Simulation summary

| Formula | Symmetry | Case | Method | Remark | Voigt–Reuss–Hill shear modulus [GPa] | E_Hill [GPa] | c11 [GPa] | c12 [GPa] | c13 [GPa] | c33 [GPa] |
|---|---|---|---|---|---|---|---|---|---|---|
| rhombohedral RbO₃Cl | R3m | on the lattice of RbO3Br | MACE-MPA-0 (machine-learned potential) | doubtful: it relaxed to a cell whose proportions differ from the given one's by over 8% | 6.71 | 17.60 | 28.08 | 8.40 | 13.49 | 15.80 |
| GaBSb2 | P-4m2 | - | GGA-PBEsol | - | 43.55 | 108.7 | 131.4 | 29.57 | 49.77 | 125.4 |